Computed values

We ran DFT (PBEsol) on neutral As on the Ga site (site 1 of 7) in Ga7P3As4 in R3m (relative to the pure elements, supercell of 42 atoms) and found that its formation energy E_f is 2.16 eV.